Computed values

We ran r²SCAN on Cr4 S8 Sn1 [F-43m] (remark: may be too low, without LO-TO splitting) and found that its highest phonon frequency is 390 cm-1.
We ran r²SCAN on HgCr2S4 [Fd-3m] and found that its energy above hull is 0.0 meV/atom, its cohesive energy is 3.60 eV/atom, its density is 5.27 g/cm³ and its formation energy with spin-orbit coupling is -0.860 eV/atom. Experimentally, it has a density of 5.32 g/cm³ (spinel).
When Ag2 O7 V2 [C2/m] is calculated with r²SCAN (remark: without LO-TO splitting), the highest zone-center phonon is 926 cm⁻¹.
When sidorenkite (Na3Mn(CO3)(PO4)) is calculated with r2SCAN+U (remark: without LO-TO splitting), the highest zone-center phonon is 1526 cm⁻¹.
We ran r2SCAN+SOC on electrons in BiMg2ScO6 [R3] and found that its Seebeck coefficient at 300 K (doping 1e+18 per cm³) is -427 μV/K, its Seebeck coefficient at 300 K (doping 1e+19 per cm³) is -235 μV/K, its Seebeck coefficient at 300 K (doping 1e+20 per cm³) is -83 μV/K and its Seebeck coefficient at 300 K (doping 1e+21 per cm³) is -40 μV/K.
When F1 In1 [P4/nmm] is calculated with r2SCAN+rVV10 (remark: has imaginary modes; without LO-TO splitting), the highest zone-center phonon is 261 cm⁻¹.
We ran r2SCAN+SOC on holes in BiCdO2Cl [P21/m] and found that its highest power factor over relaxation time (300 K) is 10 ×10¹⁰ W/(m K² s), its highest power factor over relaxation time (600 K) is 25 ×10¹⁰ W/(m K² s) and its highest power factor over relaxation time (900 K) is 32 ×10¹⁰ W/(m K² s).
We ran r2SCAN and r2SCAN+rVV10 on AgInTeSe [Cc] and found that its highest polar longitudinal frequency is 220 cm-1.
When O3-NaRhO2 [R-3m] is calculated with r²SCAN, the mean longitudinal polar phonon is 63 meV.
We ran r2SCAN and r2SCAN+rVV10 on In2 Se3 Te1 Zn1 [P1] (remark: signs depend on the cell's orientation) and found that its electrons' part of the Pockels coefficient (r63) is 3.80 pm/V, its electrons' part of the Pockels coefficient (r52) is 3.84 pm/V, its electrons' part of the Pockels coefficient (r41) is 3.82 pm/V, its electrons' part of the Pockels coefficient (r13) is 0.40 pm/V, its electrons' part of the Pockels coefficient (r43) is 0.39 pm/V and its electrons' part of the Pockels coefficient (r22) is 0.36 pm/V.
When Al1 N1 O1 Zn1 [Pca21] is calculated with r²SCAN, the highest phonon frequency is 936 cm-1, the highest longitudinal phonon frequency at gamma is 936 cm-1, the mean phonon frequency is 423 cm-1, the Debye temperature of the mean phonon frequency is 811 K, the widest phonon gap is 62 cm-1 and the zero point energy is 78.6 meV/atom.
When Bi1 Mg3 N1 [Pm-3m] is calculated with r²SCAN, the mean phonon frequency (Mg) is 237 cm-1, the mean phonon frequency (Bi) is 88 cm-1 and the mean phonon frequency (N) is 402 cm-1.
We ran r²SCAN on shimazakiite-4O (Ca2B2O5) and found that its isochoric specific heat at 298 K is 0.791 J/(g K).
We ran r²SCAN on Ga1 La1 O1 Se2 [Pca21] (absolute temperature 300 K) and found that its median speed (heat carriers along the worst direction) is 1.5 km/s and its median lifetime (heat carriers along the worst direction) is 27 ps.
When holes in B8O [Cm] is calculated with r2SCAN+SOC, the highest power factor over relaxation time (300 K) is 22 ×10¹⁰ W/(m K² s), the highest power factor over relaxation time (600 K) is 56 ×10¹⁰ W/(m K² s) and the highest power factor over relaxation time (900 K) is 87 ×10¹⁰ W/(m K² s).
We ran HSE06+SOC on CB electrons in Cu1 Na1 Se1 [P4/nmm] and found that its Seebeck coefficient at 300 K (doping 1e+18 per cm³) is -251 μV/K, its Seebeck coefficient at 300 K (doping 1e+19 per cm³) is -93 μV/K and its Seebeck coefficient at 300 K (doping 1e+20 per cm³) is -25 μV/K.